Simulation summary

We ran DFT (PBEsol) on AgNi4Zn5 (space group P4/mmm) (remark: without LO-TO splitting) and found that its maximum zone-center phonon frequency (no LO-TO splitting) is 262 1/cm.
We ran PET-OMAD-S (machine-learned potential) on Ruddlesden-Popper Sr2TiO4 (space group I4/mmm) (+1.5% biaxial strain in the (110) plane, other dimensions held) and found that its frequency of the lowest Γ-point optical mode (negative values denote imaginary frequencies) is 82.32 1/cm.
When intermetallic TiIr<sub>2</sub>Cu (space group P4/mmm) is calculated with r2SCAN meta-GGA, the ab-plane ρ × λ is 8.052 10⁻¹⁶ Ω m² and the bulk resistivity × MFP, c direction is 14.13 10⁻¹⁶ Ω m².
When Sn<sub>3</sub>MgSSe<sub>3</sub> (space group R3m) (in the unit cell of Sn<sub>3</sub>CdSSe<sub>3</sub>) is calculated with HSE06 hybrid DFT, the calculated direct band gap is 0.824 eV.
When hexagonal Y<sub>2</sub>O<sub>3</sub> (space group P-3m1) (+2.25% uniaxial strain parallel to [1-100]) is calculated with DFT (PBEsol), the ΔE vs. the undeformed cell is 1.567 meV/atom and the σ (uniaxial, tension positive) is 1.579 GPa.
When Y<sub>2</sub>Fe<sub>4</sub>Si<sub>3</sub>Ge (space group Amm2) is calculated with PET-OMat-S (machine-learned potential), the speed of sound (shear waves, polycrystal) is 3.449 km/s and the θ<sub>D</sub>^el is 461.5 K.
We ran r2SCAN+D3(BJ) on platinum copper antimonide (Pt<sub>6</sub>CuSb) (space group Fm-3m) and found that its density of electronic states g(E) within roughly 0.2 eV on either side of the Fermi level is 0.678 states/eV per atom.
We ran GW (G0W0 from r2SCAN) on TeS<sub>2</sub> (space group C2) (+2.4% biaxial strain parallel to (100)) and found that its calculated band gap is 1.72 eV.
When cesium strontium arsenide (CsSrAs) (space group P4/nmm) is calculated with PET-OMAD-S (machine-learned potential), the ΔE<sub>f</sub> is -0.82 eV per atom.
When ZnPb<sub>4</sub>SSe<sub>4</sub> (space group Imm2) is calculated with r2SCAN meta-GGA, the ΔE<sub>f</sub> is -0.60 eV per atom.
We ran WC on intermetallic ZrAuAg<sub>2</sub> (space group Pmm2) and found that its atomic volume is 18.1 Å³ per atom.
We ran DFT (PBEsol) on KMoCl6 (space group R-3) and found that its frequency of the lowest Γ-point optical mode (negative values denote imaginary frequencies) is 43.41 1/cm.